Task: estimate the r²SCAN ΔSCF result for a Zn atom (neighbours O at 1.84, 1.90 and 1.95 Å; nearest metal In at 2.89 Å; 2.28 Å from the defect) at an O vacancy (charge +2; the missing O was bonded to 1 In, 1 Ga and 1 Zn; nearest metals Zn at 2.3 Å, In at 3.3 Å, Ga at 3.3 Å and In at 3.6 Å) in amorphous InGaZnO4 of low density (4.75 g/cm³) (remark: not checked against measurements; a learned potential made the glass; without the cell's charged background, about 0.2 eV higher per unit of positive charge).
Answer: Zn 2p core-level shift (CLS) from the mean Zn binding energy in the pristine film 0.65 eV